{"formula": "B2 LiPd", "case": "Ni substituting for Pd, 1 in every 16 substituted", "xc": "LDA (VWN)", "mean density of states in a window of roughly ±0.4 eV centred on EF [states/eV per atom]": 0.392}
{"formula": "TiGeSi(110)", "sg": "F222", "case": "4.2 Å thick", "xc": "PBEsol", "mean distance to the closest neighbouring atom [angstrom]": 2.502, "z_max − z_min of the slab's atomic positions [angstrom]": 3.229, "minimum nearest-neighbour distance [angstrom]": 2.496}